First-principles data

r²SCAN+rVV10 with HSE06 band edges gives CH on BiBrTe (remark: this method failed a lab check: barrier for holes) a valence band offset of BiBrTe with respect to CH of -0.516 eV.
r²SCAN+rVV10 with HSE06 band edges gives In2Se3-tet/WSi$_{2}$N$_{4}$ bilayer (remark: this method failed a lab check: barrier for holes) a valence band offset of WSi$_{2}$N$_{4}$ with respect to In$_{2}$Se$_{3}$-tet of -0.211 eV.